| Compound | Functional | Nearest-neighbour O_ads–Ru_surf distance [Å] | Nearest-neighbour C_ads–Ru_surf distance [Å] | Maximum C–C bond distance in the adsorbate [Å] | Carbon–oxygen bond length in the adsorbate [Å] |
|---|---|---|---|---|---|
| cyclic C(CH₂CH₃)(O)CCCHCH adsorbed on the Ru(10-15) surface | rev-vdW-DF2 | 2.01 | 2.01 | 1.54 | 1.46 |